First-principles data

Zn<sub>3</sub>S<sub>2</sub>Se (Cm, #8), -0.8% uniaxial strain along [100]
functional: DFT (PBEsol)
calculated direct gap E<sub>g</sub>,dir: 1.693 eV